{"formula": "La2PdGa2", "sg": "C2/m", "xc": "r²SCAN", "Drude plasma frequency [eV]": 2.17, "Fermi-surface rms average of vF [×10⁵ m/s]": 3.53, "resistivity–mean free path product (ρλ) [×10⁻¹⁶ Ω m²]": 39.4, "minimum plasma frequency [eV]": 1.89, "ħω_p (max) [eV]": 2.57, "ρ0λ along the best axis [×10⁻¹⁶ Ω m²]": 29.4}